crystal  symmetry  case  method  remark  isotropic hyperfine parameter a for ²⁷Al [MHz]  ²⁷Al dipolar hyperfine coupling b (A∥ = a_iso + 2b) [MHz]
aluminum nitride (AlN)  -  substitutional Hf on the Al site paired with an Al vacancy (Hf_Al–V_Al), charge -1, spin 1/2, about C1 symmetry, nucleus: Al with 4 N at 1.87 to 1.89 Å, 1.89 Å from the atom with the most spin  r2SCAN on HSE06 geometries  the isotropic part lacks core polarization  -25.7  1.01
alpha-Al2O3  R-3c  C on O's site next to Ca on Al's site, charge 0, spin 1/2, about C1 symmetry, nucleus: Al with 5 O at 1.77 to 2.20 Å and 1 C at 1.94 Å, 1.94 Å from the atom with the most spin  DD-PBE0 on HSE06 geometries  this charge is never the stable one; the isotropic part lacks core polarization  99.2  10.3